Calculated properties

PBEsol gives a (001) surface slab of AuGa (thickness of about 9 Å, with substitution of the outermost Ga by Zn) a mean NN distance of 2.568 Å, a thickness between the outermost atoms of 7.942 Å and a nearest-neighbour distance from a substitution site to the rest of the slab of 2.523 Å.
MACE-MPA-0 (machine-learned potential) gives the (010) surface of InGa2P3 (space group Imm2, orthorhombic) (11.8-Å-thick slab) a surface energy γ of 0.64 J m-2.
EAM (force field) predicts that WFe2Al (space group Fm-3m, cubic) (remark: not the ground state) has a mean atomic volume of 13.6 A^3/atom.
PW91 gives an atomically thin sheet of Hf2Pt2Se3S5 an EA of 4.83 eV.
PBEsol gives a (001) film of TiSi2 (about 9 Å thick, with Ta for the outermost Ti) a DOS near E_F (about ±0.2 eV) of 0.692 states/eV per atom.
PBE predicts that orthorhombic PtSi (space group Pnma) has a DOS near E_F (about ±0.2 eV) of 0.238 states/eV per atom.
r2SCAN gives S_{Ge} (next to 4 Ge) in Si5Ge4Sn (space group Imm2, orthorhombic) (substitution level 1/20) an energy of substitution of 1.57 eV.
PBE predicts that Cl_{B} in ZrTaB2 (space group R-3m, rhombohedral) (doped with 7.14% chlorine) has a cell parameter a of 3.369 Å, a lattice parameter c of 16.55 Å, a ⟨d⟩ from the doped site to its 6 NNs of 2.511 Å and a per-atom volume change ΔV/V_0 of 1.794 %.